crystal	system	functional	remark	proportion of the ionic dielectric response along c arising from the soft phonon
rutile cell of 8 TiO2 formula units in which cerium replaces 4 of the titanium atoms	single SQS, zero stress, space group P1, ideal rutile axes with a ≤ b	LDA	the same calculation in r2SCAN+rVV10 missed its lab check; the rutile cell is partly reconstructed; the cell is polar, so this may be a frozen ferroelectric's response; undoped rutile TiO2 comes out much too soft	0.18